First-principles data

- α-cristobalite SiO2(101) with 4.9 single silanols per nm², band of the Zr-N stretch of N bonded to two C and Zr (mixed with the rock of CH3 bonded to N; one mode per cell) at the reacting site after the step Hf-O-H* + Zr(NMe2)4 → Hf-O-Zr(NMe2)3* + HNMe2 (earlier: HfCl4 binds at O-H and loses Cl as HCl, then H2O replaces the grafted group's Cl with OH, releasing HCl (three times)), 1.6 nm² cell: r2SCAN+rVV10 (remark: such values missed their lab check in r2SCAN+rVV10; the product may have lower forms) harmonic wavenumber 524 cm-1, harmonic wavenumber with D in place of H 467 cm-1